Task: estimate the DFT (PBEsol) result for matlockite ClFPb ((001)-plane biaxial strain: -1.5%) (remark: without LO-TO splitting).
Answer: highest phonon wavenumber at q = 0 (without LO–TO splitting) 289 cm^-1